First-principles data

Crystal  Symmetry  Functional  States at the Fermi level per eV per atom of its element (Ti 3d)  States at the Fermi level per eV per atom of its element (Co 3d)  States at the Fermi level per eV per atom of its element (Ni 3d)  States at the Fermi level per eV per atom of its element (Ga 4s)  States at the Fermi level per eV per atom of its element (Ga 4p)
TiCoNiGa  F-43m, cubic  r2SCAN  0.43  0.10  0.13  0.005  0.10